[HSE06 hybrid DFT] wurtzite AlN [P63mc], Zn on Al's site next to a vacancy of Al, charge -1, spin 3/2, about Cs symmetry, nucleus: Al with 4 N at 1.84 to 1.89 Å, 1.84 Å from the atom with the most spin, mean of 2 alike: quadrupole coupling eQVzz/h of ²⁷Al = -4.22 MHz, field-gradient asymmetry η = 0.06, net spin on the atom (in its Voronoi cell) = 0.004 electrons, net s spin on the atom (in its PAW sphere) = -0.003 electrons, net p spin on the atom (in its PAW sphere) = -0.004 electrons, net d spin on the atom (in its PAW sphere) = 0.005 electrons
[DD-PBE0 on HSE06 geometries] theta-Al2O3 [C2/m], Mg on Al's site next to a vacancy of Al, charge -1, spin 3/2, on the Al site with 4 O at a mean 1.77 Å and the Al site with 6 O at a mean 1.93 Å, about Cs symmetry, nucleus: Al with 6 O at 1.85 to 1.95 Å, part of the defect, 3.6 Å from the atom with the most spin (remark: the ground state is unsure): quadrupole coupling eQVzz/h of ²⁷Al = 3.40 MHz, net spin on the atom (in its Voronoi cell) = -0.002 electrons